First-principles data

(110) CaHF surface in F4̄3m, 5.7 Å thick film by PBE+D3(BJ) => EA 0.68 eV